DFT results

| Formula | System | Functional | Remark | Binding energy (positive if bound) relative to interstitial H 4.7 Å into the amorphous InGaZnO₄, Fermi level at the CBM of amorphous InGaZnO₄ [eV] |
|---|---|---|---|---|
| N_O-H complex near the a-Al₂O₃/a-InGaZnO₄ interface | 0.6 Å from interface 2 on the amorphous InGaZnO₄ side | r2SCAN | one site in one model; includes a wider rearrangement of the stack; not checked against measurements | 1.02 |